Simulation summary

We ran r²SCAN+D3(BJ) on 2H-TaS₂ (ε_biax = +1% in the (0001) plane) and found that its lattice parameter along the a axis is 3.352 Å, its cell length c is 12.07 Å, its theoretical density is 6.932 g cm⁻³, its mean nearest-neighbour distance is 2.474 Å, its shortest S–neighbor distance in the first coordination shell is 2.474 Å and its longest S bond length in the first coordination shell is 2.474 Å. In the lab, unstrained TaS2 (2H, P63/mmc) shows a = 3.34 Å. In the lab, unstrained TaS2 (hexagonal, P63/mmc) shows a density of 6.86 g/cm³.
We ran hybrid DFT (HSE06) on CsLiHgTe₂ (I-4m2) and found that its computed E_g^dir is 1.529 eV and its reciprocal of the direction-averaged inverse hole effective mass is 0.398 mₑ.
When ZrV2Se4Te2 (P3m1) (spins alternating (10-10) planes) is calculated with rev-vdW-DF2, the average volume per atom is 22.9 Å³/atom.
We ran PET-OMat-S (machine-learned potential) on MgCdSn₂O₄ (Cmmm) (remark: without LO-TO splitting) and found that its top zone-centre optical mode is 376 cm^-1.